DFT results

At the HSE06, as a correction to r²SCAN level, a WSn3O6(001) slab [C2/c] shows a HSE06 electron affinity of 3.63 eV and an ionisation energy (IE) of the most stable crystal face calculated with HSE06 of 6.52 eV.
According to HSE06, as a correction to r²SCAN, the (11-1) surface of Hg2OF2 [C2/m] (remark: a learned potential puts a cut that couldn't be used 0.08 J/m² lower) has a HSE06 electron affinity of 5.09 eV and an ionisation energy (IE) of the most stable crystal face calculated with HSE06 of 7.04 eV.